Calculated properties

Task: estimate the r2SCAN+rVV10 result for the W monomer at an A step (square microfacet) on Ru(0001) (remark: this method missed its lab check on barriers; the adatom is metastable, as it's lower once it enters or rearranges the surface; the slab's magnetism may be an artefact).
Answer: ES barrier for descent by exchange, E_saddle(step) − E_saddle(terrace) 0.009 eV

Q: What does PBEsol on r2SCAN geometries give for the recoil ejection of Zr from the surface of uncovered (-111) face of ZrO2 in the monoclinic phase (T = 0 K, cell area A = 1.33 nm², outward recoil ⊥ surface, Zr bound to 6 substrate O atoms, height −0.90 Å relative to the topmost atom) (remark: not checked against measurements; the free atom's calculated spin isn't the real one's)?
A: The energy to remove a neutral Zr atom to infinity without relaxation is 24.06 eV.